Computed values

Task: estimate the r2SCAN result for the (100) surface of CaCuAl (space group Pnma) (7.0 Å film).
Answer: work function 3.72 eV

Q: What does r2SCAN give for the yttrium nickel germanide Y2NiGe (space group No. 11)?
A: The energy of formation is -0.74 eV per atom.

Q: What does HSE06 give for a film, in (100) orientation, of CaPt2Ga2 intermetallic (thickness ≈ 8 Å, indices referred to the ordered cell, Ba substituted for the outermost Ca)?
A: The calculated band gap is 0.00 eV.

Task: estimate the LDA result for a (100) slab of strontium titanium nitride SrTiN2 (space group No. 129) (17.3 Å thick film) (remark: doubtful: it includes the strain energy of another functional's geometry).
Answer: surface energy 1.47 J/m²